DFT results

MoSn2S6 (C2/m, monoclinic), +2% axial strain along [100] at fixed cross-section by optB88-vdW -> near-Fermi-level density of states (DOS, window half-width ≈ 0.2 eV) 0.465 states/eV per atom, degree of spin polarisation around E_F 34.95 %, largest local magnetic moment (spin contribution) 0.465 μ_B
NbSbBr (P3m1, trigonal), +1% (0001) biaxial strain by WC -> near-Fermi-level density of states (DOS, window half-width ≈ 0.2 eV) 0.765 states/eV per atom, avg. Fermi velocity v_F 3.291 10⁵ m/s
CSi4 (R-3m, rhombohedral) by PBE -> near-Fermi-level density of states (DOS, window half-width ≈ 0.2 eV) 0.140 states/eV per atom
AuCuSnBi (P3m1, trigonal) by r2SCAN+rVV10 -> near-Fermi-level density of states (DOS, window half-width ≈ 0.2 eV) 0.432 states/eV per atom, avg. Fermi velocity v_F 8.081 10⁵ m/s
BePbAs2 (R3m, rhombohedral) by r2SCAN -> near-Fermi-level density of states (DOS, window half-width ≈ 0.2 eV) 0.092 states/eV per atom
Fe3Ni2 (Fmmm, orthorhombic) by LDA (VWN) -> near-Fermi-level density of states (DOS, window half-width ≈ 0.2 eV) 1.155 states/eV per atom, degree of spin polarisation around E_F -5.66 %, largest local magnetic moment (spin contribution) 2.304 μ_B [experimental value: Fe0.6Ni0.4 (alloy, Fm-3m): ordered moment = 2.44 μB (polycrystal, for Fe, 298 K, disordered, neutron scattering)]
HgSb3 (I4/mmm, tetragonal) by r2SCAN (remark: doubtful) -> near-Fermi-level density of states (DOS, window half-width ≈ 0.2 eV) 0.512 states/eV per atom
Pd4SnN4 (P-43m) by PBEsol -> near-Fermi-level density of states (DOS, window half-width ≈ 0.2 eV) 0.931 states/eV per atom
CrMn3Zn4 (P4/mmm, tetragonal) by PBE (remark: not the ground state; doubtful) -> near-Fermi-level density of states (DOS, window half-width ≈ 0.2 eV) 0.478 states/eV per atom, degree of spin polarisation around E_F -27.23 %
Ga2AsBi (P-4m2, tetragonal), at p = 1.5 GPa by r2SCAN -> near-Fermi-level density of states (DOS, window half-width ≈ 0.2 eV) 0.368 states/eV per atom, avg. Fermi velocity v_F 10.59 10⁵ m/s
Ba2BiNbO6 (P4/mmm, tetragonal) by LDA -> near-Fermi-level density of states (DOS, window half-width ≈ 0.2 eV) 0.115 states/eV per atom
AlSn (P-6m2, hexagonal) by LDA -> near-Fermi-level density of states (DOS, window half-width ≈ 0.2 eV) 0.390 states/eV per atom
SnGe6C (P3m1), +1% uniaxial strain along [0001] by LDA -> near-Fermi-level density of states (DOS, window half-width ≈ 0.2 eV) 0.049 states/eV per atom, energy relative to the unstrained structure 1.164 meV atom⁻¹, tension-positive uniaxial stress 1.806 GPa
Mo (Im-3m) by PBEsol -> near-Fermi-level density of states (DOS, window half-width ≈ 0.2 eV) 0.631 states/eV per atom, avg. Fermi velocity v_F 7.838 10⁵ m/s
Mg2PbAsBr3 (P4/mmm) by LDA -> near-Fermi-level density of states (DOS, window half-width ≈ 0.2 eV) 0.138 states/eV per atom
Hf4TiCN4 (R3m) by r2SCAN -> near-Fermi-level density of states (DOS, window half-width ≈ 0.2 eV) 0.297 states/eV per atom
cubic Laves phase LaPt2 by PBE -> near-Fermi-level density of states (DOS, window half-width ≈ 0.2 eV) 0.405 states/eV per atom, VRH shear modulus G 67.20 GPa, polycrystalline Young's modulus (Hill) 175.9 GPa, second-order elastic constant C11 221.2 GPa, second-order elastic constant C12 119.8 GPa, second-order elastic constant C44 81.19 GPa
MnFePdNi5 (Pmm2, orthorhombic) by PBEsol -> near-Fermi-level density of states (DOS, window half-width ≈ 0.2 eV) 0.718 states/eV per atom, degree of spin polarisation around E_F -36.53 %, largest local magnetic moment (spin contribution) 3.278 μ_B
Cu2SeTe (P-6m2) by r2SCAN -> near-Fermi-level density of states (DOS, window half-width ≈ 0.2 eV) 0.551 states/eV per atom, avg. Fermi velocity v_F 6.422 10⁵ m/s
HfTe2 (hafnium(IV) telluride) (P-3m1, trigonal) by optB88-vdW -> near-Fermi-level density of states (DOS, window half-width ≈ 0.2 eV) 0.161 states/eV per atom, avg. Fermi velocity v_F 3.602 10⁵ m/s
WC-type molybdenum monophosphide by LDA -> near-Fermi-level density of states (DOS, window half-width ≈ 0.2 eV) 0.376 states/eV per atom, avg. Fermi velocity v_F 6.404 10⁵ m/s
RuIr (P-3m1, trigonal) by PBE -> near-Fermi-level density of states (DOS, window half-width ≈ 0.2 eV) 0.862 states/eV per atom, avg. Fermi velocity v_F 5.318 10⁵ m/s
B2 CoFe (Pm-3m, cubic) by PBE -> near-Fermi-level density of states (DOS, window half-width ≈ 0.2 eV) 0.719 states/eV per atom, avg. Fermi velocity v_F 3.852 10⁵ m/s, degree of spin polarisation around E_F -57.44 %, largest local magnetic moment (spin contribution) 2.784 μ_B [experimental value: ordered moment = 3 μB (B2, for Fe, ordered alloy, approximate value, polarised neutron diffraction)]
GaVCGe (P3m1, trigonal), at p = 4.5 GPa by PBEsol -> near-Fermi-level density of states (DOS, window half-width ≈ 0.2 eV) 0.567 states/eV per atom, degree of spin polarisation around E_F 7.28 %
LaAg2 (Imma), +3% biaxial strain in the (010) plane by LDA (VWN) -> near-Fermi-level density of states (DOS, window half-width ≈ 0.2 eV) 0.907 states/eV per atom
B2 AlRu (Pm-3m) by LDA -> near-Fermi-level density of states (DOS, window half-width ≈ 0.2 eV) 0.819 states/eV per atom, avg. Fermi velocity v_F 5.426 10⁵ m/s
Ag (metallic silver) by PBE -> near-Fermi-level density of states (DOS, window half-width ≈ 0.2 eV) 0.255 states/eV per atom, avg. Fermi velocity v_F 14.42 10⁵ m/s
Fe2Ni3 (P-3m1, trigonal), -4.5% (0001) biaxial strain by PBE -> near-Fermi-level density of states (DOS, window half-width ≈ 0.2 eV) 1.219 states/eV per atom, degree of spin polarisation around E_F -31.05 %, largest local magnetic moment (spin contribution) 2.268 μ_B, energy relative to the unstrained structure 66.36 meV atom⁻¹, mean biaxial stress (tension positive) -20.36 GPa
ordered TiSi0.5Ge0.5 (C2/m, monoclinic), -1.2% (010) biaxial strain by RPBE -> near-Fermi-level density of states (DOS, window half-width ≈ 0.2 eV) 0.500 states/eV per atom
FePtPdNi (Pmmm, orthorhombic), -2.4% (010) biaxial strain by BLYP -> near-Fermi-level density of states (DOS, window half-width ≈ 0.2 eV) 0.985 states/eV per atom, avg. Fermi velocity v_F 2.914 10⁵ m/s, degree of spin polarisation around E_F -57.36 %, largest local magnetic moment (spin contribution) 3.093 μ_B
TiCrS2 (P-3m1) by PBEsol -> near-Fermi-level density of states (DOS, window half-width ≈ 0.2 eV) 0.788 states/eV per atom, avg. Fermi velocity v_F 2.926 10⁵ m/s, degree of spin polarisation around E_F -10.72 %, largest local magnetic moment (spin contribution) 3.069 μ_B
MoGeSi (Cmcm, orthorhombic), under +3.38% shear between [100] and [010] by WC -> near-Fermi-level density of states (DOS, window half-width ≈ 0.2 eV) 0.146 states/eV per atom